| Formula | Symmetry | Case | Method | Calculated minimum direct band gap [eV] |
|---|---|---|---|---|
| In₂Al₂PAs₃ | Cm | uniaxial strain ∥ [010]: -1.6% | PBE | 0.829 |
| Mo₄STe₇ | Pm | shear strain of +3.6% between the [100] and [001] directions | PBE0@PBE | 1.833 |